GaN/Al0.5625Ga0.4375N on a (0001) Al0.5625Ga0.4375N substrate by HSE06 + SOC (remark: this method failed a lab check: barrier for holes) -> band offset VBM(GaN) − VBM(Al0.5625Ga0.4375N) 0.495 eV